Simulation summary

According to PET-OMat-S (machine-learned potential), Co3Ni4 [I4/mmm] (at 4 GPa) has an atomic volume of 10.6 A^3/atom.

At the HSE06+BSE level, CClSb [I4mm] shows an E_b (lowest direct exciton) of 2.914 eV and an excitation energy of the lowest-lying bright excitonic state of 2.450 eV.